Calculated properties

r2SCAN predicts that CaNaP in P-62m has a shear modulus of 35 GPa and a Young's modulus of 83 GPa.
r2SCAN gives ordered In0.25Ga1.75O3 in P-1 a shear modulus of 75 GPa and a Young's modulus of 196 GPa.
r2SCAN predicts that InTi2C MAX phase has a shear modulus of 107 GPa and a Young's modulus of 254 GPa.
r2SCAN+U+rVV10 gives V2Ho2O7 pyrochlore a shear modulus of 104 GPa and a Young's modulus of 270 GPa.
r2SCAN gives YSrBaSbO6 in F-43m a shear modulus of 69 GPa and a Young's modulus of 179 GPa.
r2SCAN+U gives Mn7H4P6O24 in P-1 a shear modulus of 41 GPa and a Young's modulus of 107 GPa.
r2SCAN gives Ga2CoMg in P21/c a shear modulus of 62 GPa and a Young's modulus of 153 GPa.
r2SCAN gives VNa4O4 in P-1 a shear modulus of 29 GPa and a Young's modulus of 75 GPa.